DFT results

1. tetragonal MoSi2(001)/tetragonal BaSrTi2O6(100) [perovskite (110)] interface: r2SCAN+rVV10 shortest film–substrate distance 1.66 angstrom, interface dipole (ID) 0.83 eV
2. α2-Ti3Al(0001)/trigonal SiTe2(0001) interface: r2SCAN+rVV10 separation work 2.68 J/m2, shortest film–substrate distance 2.56 angstrom, ΔΦ (Ti3Al relative to SiTe2) -0.72 eV
3. Hf on InAlP2(001): r²SCAN interfacial energy γ -1.32 J/m2
4. P63/mmc Co(0001) on Fm-3m Pd(111): r2SCAN+rVV10 separation work 4.34 J/m2, shortest film–substrate distance 2.41 angstrom, ΔΦ (Co relative to Pd) -0.06 eV